Within PBEsol, Cd6S3Se2Te (#115) is found to have a shear modulus (VRH average) of 15.83 GPa, a polycrystalline Young's modulus (Hill) of 43.26 GPa, an elastic tensor component C11 of 82.19 GPa, an elastic tensor component C12 of 33.55 GPa and an elastic tensor component C13 of 47.69 GPa.

Within PET-OMAD-S (machine-learned potential), YAuIn5 (#123) is found to have a shear modulus (VRH average) of 14.46 GPa, a polycrystalline Young's modulus (Hill) of 40.29 GPa, an elastic tensor component C11 of 83.85 GPa, an elastic tensor component C12 of 42.97 GPa, an elastic tensor component C13 of 58.17 GPa and an elastic tensor component C33 of 78.65 GPa.

Within PET-OMAD-S+D3(BJ) (machine-learned potential), In2Ga2AlSb5 (#44) is found to have a shear modulus (VRH average) of 22.83 GPa, a polycrystalline Young's modulus (Hill) of 59.40 GPa, a VRH Poisson's ratio of 0.301, an empirically estimated Vickers hardness of 3.447 GPa, an aggregate compressional wave velocity VP of 3.787 km s⁻¹ and an isotropic aggregate VS of 2.021 km s⁻¹.

Within PBEsol, CdMg2SO2 (Cm) is found to have a shear modulus (VRH average) of 20.93 GPa, a polycrystalline Young's modulus (Hill) of 57.81 GPa, a maximum zone-centre phonon frequency ω_max of the modelled cell of 556.8 cm⁻¹, an E_mix (ref. CdMg2O3 and CdMg2S3, both P3m1) of 51.46 meV per atom, a VRH Poisson's ratio of 0.381 and an aggregate compressional wave velocity VP of 5.247 km s⁻¹.

Cu2HgIn2S5 (#8) was studied in PET-OMAD-S (machine-learned potential), where its shear modulus (VRH average) equals 21.06 GPa, its polycrystalline Young's modulus (Hill) equals 57.28 GPa, its VRH Poisson's ratio equals 0.360, its aggregate compressional wave velocity VP equals 4.180 km s⁻¹, its isotropic aggregate VS equals 1.954 km s⁻¹ and its θD from the mean sound velocity equals 235.2 K.

Hf2LiIn (#123) was studied in PET-OMat-S (machine-learned potential), where its shear modulus (VRH average) equals 33.76 GPa, its polycrystalline Young's modulus (Hill) equals 88.71 GPa, its elastic tensor component C11 equals 94.69 GPa, its elastic tensor component C12 equals 69.43 GPa, its elastic tensor component C13 equals 70.33 GPa and its elastic tensor component C33 equals 107.6 GPa.

Be2CdHgSe4 (I-4) was studied in PET-OMat-S+D3(BJ) (machine-learned potential), where its shear modulus (VRH average) equals 28.99 GPa, its polycrystalline Young's modulus (Hill) equals 75.34 GPa, its elastic tensor component C11 equals 93.83 GPa, its elastic tensor component C12 equals 52.57 GPa, its elastic tensor component C13 equals 49.28 GPa and its elastic tensor component C33 equals 76.86 GPa.

Within Stillinger-Weber (force field), Cd2Zn4S5Se (#160) is found to have a shear modulus (VRH average) of 35.17 GPa, a polycrystalline Young's modulus (Hill) of 92.07 GPa, an elastic tensor component C11 of 132.9 GPa, an elastic tensor component C12 of 54.86 GPa, an elastic tensor component C13 of 53.27 GPa and an elastic tensor component C33 of 134.8 GPa.

Within PET-OMat-S (machine-learned potential), Rh2Sn3Pb (#42) is found to have a shear modulus (VRH average) of 39.81 GPa, a polycrystalline Young's modulus (Hill) of 105.3 GPa, a VRH Poisson's ratio of 0.322, an aggregate compressional wave velocity VP of 3.856 km s⁻¹, an isotropic aggregate VS of 1.976 km s⁻¹ and a θD from the mean sound velocity of 239.3 K.

VPbO2 (#166) was studied in SevenNet-l3i5 (machine-learned potential), where its shear modulus (VRH average) equals 17.66 GPa, its polycrystalline Young's modulus (Hill) equals 50.30 GPa, its elastic tensor component C11 equals 129.8 GPa, its elastic tensor component C12 equals 117.0 GPa, its elastic tensor component C13 equals 64.83 GPa and its elastic tensor component C33 equals 257.6 GPa.

K2RbSc3Te6 (#8) was studied in PET-OMat-S (machine-learned potential), where its shear modulus (VRH average) equals 16.79 GPa, its polycrystalline Young's modulus (Hill) equals 42.28 GPa, its maximum zone-centre phonon frequency ω_max of the modelled cell equals 230.1 cm⁻¹, its E_mix (ref. RbScTe2 and KScTe2, both R3m) equals 2.012 meV per atom, its VRH Poisson's ratio equals 0.259 and its aggregate compressional wave velocity VP equals 3.442 km s⁻¹.

NiGa2Se4 (#111) was studied in PET-OMat-S (machine-learned potential), where its shear modulus (VRH average) equals 16.19 GPa, its polycrystalline Young's modulus (Hill) equals 42.67 GPa, its elastic tensor component C11 equals 54.40 GPa, its elastic tensor component C12 equals 34.08 GPa, its elastic tensor component C13 equals 30.89 GPa and its elastic tensor component C33 equals 50.88 GPa.

Mg4HfGe3O12 (#2) was studied in r²SCAN, where its shear modulus (VRH average) equals 116.8 GPa, its polycrystalline Young's modulus (Hill) equals 294.2 GPa, its VRH Poisson's ratio equals 0.260, its aggregate compressional wave velocity VP equals 7.832 km s⁻¹ and its isotropic aggregate VS equals 4.464 km s⁻¹.

Within PET-OMat-S (machine-learned potential), Be2MgHgSe4 (#82) is found to have a shear modulus (VRH average) of 28.27 GPa, a polycrystalline Young's modulus (Hill) of 72.75 GPa, an elastic tensor component C11 of 87.66 GPa, an elastic tensor component C12 of 45.28 GPa, an elastic tensor component C13 of 43.80 GPa and an elastic tensor component C33 of 72.61 GPa.

Within PBEsol, ScInAl2N4 (P2/m) is found to have a shear modulus (VRH average) of 146.5 GPa, a polycrystalline Young's modulus (Hill) of 360.6 GPa, a VRH Poisson's ratio of 0.231, an aggregate compressional wave velocity VP of 8.681 km s⁻¹ and an isotropic aggregate VS of 5.137 km s⁻¹.

Within LDA, Pb4Se2TeS (#8) is found to have a shear modulus (VRH average) of 31.68 GPa, a polycrystalline Young's modulus (Hill) of 79.73 GPa, a maximum zone-centre phonon frequency ω_max of the modelled cell of 176.5 cm⁻¹, an E_mix (ref. Pb2SeTe and Pb2SeS, both C2/m) of 6.087 meV per atom, a VRH Poisson's ratio of 0.258 and an aggregate compressional wave velocity VP of 3.357 km s⁻¹.